compound & symmetry & system & theory & remark & result \\
\hline
tetragonal SiH$_8$ & I$\bar{4}$m2, No. 119 & at 1 GPa & HSE06+D3 & doubtful: two programs disagree under rev-vdW-DF2 & a 5.043 angstrom; c 6.994 angstrom \\
tetragonal TiTaNiGa$_5$ & P4/mmm, No. 123 & - & AM05+SOC & - & magnetic moment 0.08 Bohr magnetons per atom \\
tetragonal Mo$_4$Fe & I4/m, No. 87 & - & MACE-MPA-0 (machine-learned potential) & without LO-TO splitting & highest optical phonon frequency at Γ 224 cm-1 \\
monoclinic YLuCd$_2$P$_2$O$_2$ & P2/m, No. 10 & - & r2SCAN meta-GGA & - & harmonic average of the effective mass of holes over crystal directions 0.420 mₑ; median optical transition energy E$_{med}$ 4.828 eV \\
SbIn3S6 & P21/m & - & vdW-DF-cx & - & calculated E$_g$^dir 1.507 eV \\
GeSi4C2 & R3m & +0.5% biaxial strain in the (0001) plane & rev-vdW-DF2 & - & DOS near E$_F$ (about ±0.4 eV) 0.165 states/eV per atom \\
rhombohedral Sb$_4$Te$_2$S & R$\bar{3}$m, No. 166 & - & LDA (VWN) & - & calculated energy band gap 0.00 eV \\
Ba4Pd4Li3AuZn4 & R3m & - & r2SCAN+SOC & - & ΔE$_f$ -0.47 eV atom⁻¹ \\